DFT results

lead zirconate titanate 50/50 (No. 225); r2SCAN (remark: doubtful); mean electron effective mass: 0.78 electron masses
AgGaO<sub>4</sub>Zn<sub>2</sub> (No. 10), at 2 gigapascals; PBE+D3; mean electron effective mass: 0.35 electron masses
In<sub>3</sub>O<sub>6</sub>Y (No. 146); PBE+U; mean electron effective mass: 0.26 electron masses
CuHfLi<sub>2</sub>NaSe<sub>4</sub> (No. 111); PBEsol (remark: doubtful); mean electron effective mass: 0.88 electron masses
ClCu<sub>2</sub>Li<sub>2</sub>N (No. 71), (010) in-plane biaxial strain of +1.5%, no out-of-plane cell relaxation; PBE (remark: doubtful); mean electron effective mass: 0.66 electron masses
MoO<sub>9</sub>W<sub>2</sub> (No. 65); r2SCAN (remark: doubtful); mean electron effective mass: 0.25 electron masses
C<sub>6</sub>Si<sub>5</sub>Sn (No. 156), at 3 gigapascals; PW91; mean electron effective mass: 0.42 electron masses
Ca<sub>6</sub>O<sub>8</sub>Zr (No. 225); PBE; mean electron effective mass: 0.69 electron masses